Computed values

A neutral vacant rhodium site (VRh) (next to 2 Al and 10 Rh) in cubic Rh₇Al (Fm3̄m, cubic) (32-atom host supercell) was studied in DFT (r2SCAN), where its average DOS within approximately ±0.4 eV of the Fermi level equals 0.981 states/eV per atom.